We ran rVV10 on WN [P-62m] and found that its near-Fermi-level density of states (DOS, window half-width ≈ 0.2 eV) is 0.817 states/eV per atom.
We ran GFN1-xTB (tight binding) on TaSi₅C₆ [P3m1] and found that its near-Fermi-level density of states (DOS, window half-width ≈ 0.4 eV) is 0.242 states/eV per atom.
When LuYO3 [P2/m] is calculated with PBEsol, the direction-averaged hole mass mh (harmonic mean) is 0.882 m_e, the arithmetic mean of the Voigt and Reuss shear moduli is 50.08 GPa, the aggregate Young's modulus Y (VRH) is 135.8 GPa, the largest normal-mode wavenumber at the simulation cell's Brillouin-zone center is 594.5 cm-1, the ν_VRH is 0.355 and the longitudinal wave velocity of the polycrystalline aggregate is 5.270 km/s.
When Ca₄RuN₄ [P1̄] is calculated with PET-OMat-S (machine-learned potential), the minimum optical phonon frequency ω_min at the Γ point (imaginary modes negative) is 111.6 cm-1.
We ran PET-MAD-S 1.6 (machine-learned potential) on ZrNbGa₄ [F4̄3m] and found that its B0 is 129 GPa.
When AgCuGa₂O₄ [P6̄m2] (at a pressure of 4.5 GPa) is calculated with PBEsol+U (remark: without LO-TO splitting), the top zone-centre optical mode is 742 cm-1.
We ran r²SCAN on BaScGa [P4/nmm] and found that its atomic volume is 31 Å³ per atom.
We ran HSE06 on Pb2Ge2STe3 [R3m] (+3.6% biaxial strain in the (0001) plane) and found that its εzz (z normal to the (0001) plane) is -3.848 %.
We ran r2SCAN+D3(BJ) on LiSO3F [C2/m] (+1.5% biaxial strain in the (001) plane, other dimensions held) (remark: without LO-TO splitting) and found that its top zone-centre optical mode is 1340 cm-1.
We ran SevenNet-l3i5+D3(BJ) (machine-learned potential) on Hf₂PtSe₃STe₂ [Cm] (biaxial ε∥ = +1%, (001) plane) and found that its minimum optical phonon frequency ω_min at the Γ point (imaginary modes negative) is 37.13 cm-1.
When ReWSe3Te [P3m1] is calculated with PBEsol+SOC, the near-Fermi-level density of states (DOS, window half-width ≈ 0.2 eV) is 0.460 states/eV per atom.
We ran PBEsol on ScBiS₃ [R3c] (+1.6% uniaxial deformation along [11̄00]) and found that its minimum optical phonon frequency ω_min at the Γ point (imaginary modes negative) is 54.88 cm-1.
When Hf₂NbC₂ [R3̄m] is calculated with HSE06, the atomic volume is 14 Å³ per atom.
When PdIn₂ [R3̄m] (constrained to the AgIn₂ lattice) is calculated with PBEsol, the near-Fermi-level density of states (DOS, window half-width ≈ 0.2 eV) is 0.435 states/eV per atom and the mean Fermi velocity ⟨vF⟩ is 8.386 10⁵ m/s.
When Ba₂SrRuO₆ [R3̄] is calculated with PBEsol (remark: not the ground state; without LO-TO splitting), the top zone-centre optical mode is 728 cm-1.
We ran TASK on zinc monoxide [P3m1] and found that its computed smallest direct gap is 1.935 eV. Experimentally, ZnO (P63mc) has a band gap of 3.2 eV (bulk).
We ran r²SCAN on AlB₂P₃ [P3m1] and found that its atomic volume is 14 Å³ per atom.
When aluminium monoxycarbide [R3̄m] (biaxial ε∥ = +3%, (112̄0) plane) is calculated with r²SCAN, the computed smallest direct gap is 0.794 eV.
When Ge₄Si₃C [Pm] (biaxial ε∥ = -2.4%, (100) plane) is calculated with optB88-vdW, the near-Fermi-level density of states (DOS, window half-width ≈ 0.2 eV) is 0.137 states/eV per atom.
We ran PBEsol on chalcopyrite MgSiP2 [I-42d] (at 0.5 GPa) and found that its minimum optical phonon frequency ω_min at the Γ point (imaginary modes negative) is 113.1 cm-1, its average lattice thermal conductivity at room temperature is 16.95 W/m·K, its 300 K lattice thermal conductivity (LTC) transverse to the c axis is 17.47 W/m·K, its c-axis phonon thermal conductivity κph at room temperature is 15.90 W/m·K and its average lattice thermal conductivity of the isotopically pure crystal at room temperature is 17.27 W/m·K.
When Ba₂SrZn₂ [P3̄m1] is calculated with MACE-MPA-0 (machine-learned potential) (remark: without LO-TO splitting), the top zone-centre optical mode is 96 cm-1.
We ran SevenNet-0 (machine-learned potential) on ScAuSe₂ [R3̄m] and found that its formation energy from the elements is -1.1 eV/atom.
We ran PBEsol on HgMg3Se3Te [P3m1] (-1.2% biaxial strain in the (11-20) plane) and found that its computed bandgap is 0.5 eV.
We ran r2SCAN+rVV10 on Cu₂CrS₄ [I4̄2m] (at a pressure of 2 GPa) and found that its atomic volume is 18 Å³ per atom.
We ran PBEsol on RbKH₂Cl₄ [I422] and found that its minimum optical phonon frequency ω_min at the Γ point (imaginary modes negative) is 49.49 cm-1, its ⟨ε∞⟩ is 2.570, its polarization-averaged long-wavelength refractive index is 1.603 and its birefringence n∥ − n⊥ relative to the optic axis is -0.131.
We ran HSE06+D3(BJ) on Ge2Te2SSe [Cm] and found that its atomic volume is 30 Å³ per atom.
We ran MACE-MPA-0 (machine-learned potential) on ordered HgS₀.₈Se₀.₂ [R3m] and found that its formation energy from the elements is -0.1 eV/atom.
We ran SevenNet-l3i5 (machine-learned potential) on Ti₂CuAg₃ [P6̄m2] (biaxial ε∥ = +1.5%, (112̄0) plane) (remark: without LO-TO splitting) and found that its top zone-centre optical mode is 204 cm-1.
We ran HSE06 on MgIr₃ [Imm2] (at a pressure of 12 GPa) and found that its computed bandgap is 0.0 eV.
We ran r²SCAN on NiPd₄Bi [C2/m] and found that its atomic volume is 16 Å³ per atom.
We ran vdW-DF-C09 on LiInSeTe [R3m] and found that its direction-averaged hole mass mh (harmonic mean) is 0.388 m_e.
When YAgSe₂ [P4̄2₁m] is calculated with r²SCAN (remark: without LO-TO splitting), the top zone-centre optical mode is 197 cm-1.